| crystal | case | method | C–H separation at the saddle point for the bond that breaks [angstrom] | lower limit on the imaginary-mode wavenumber at the TS [1/cm] | ZPE(TS) − ZPE(separated reactants) [eV] |
|---|---|---|---|---|---|
| bare Cu(111) surface | reaction hexyne → C6H9* + H* (by C-H scission; hexyne = 3-hexyne), A = 0.88 nm² per cell | r2SCAN+rVV10 | 1.68 | 1075 | -0.21 |